DFT results

Task: estimate the r2SCAN+rVV10 result for a film of Cu3Au (111) on Zr-ended orthorhombic perovskite-type SrZrO3 (101) (remark: this method failed a lab check: a work of adhesion's change between two substrates).
Answer: reversible work per unit area to separate the interface into two free surfaces 1.20 J/m², work of adhesion (capped at twice the metal surface energy) 1.20 J/m² and contact angle 105 deg

Q: What does r2SCAN+rVV10 give for P-6m2 WC (10-11) on a R-3m Sb2Te2Se (0001) substrate (remark: this method failed a lab check: work of separation)?
A: The work per unit area to separate the interface into two free surfaces is 1.35 J/m².

Q: What does r2SCAN+rVV10 give for Pm-3n Nb3Au (111) on a P63/mmc MoTe2 (0001) substrate (remark: this method failed a lab check: work of separation)?
A: The work per unit area to separate the interface into two free surfaces is 1.36 J/m².

Task: estimate the r2SCAN+rVV10 result for R-3m LiPb(01-12) on P2/c InNbO4(010) (remark: this method failed a lab check: work of separation).
Answer: work per unit area to separate the interface into two free surfaces 1.19 J/m²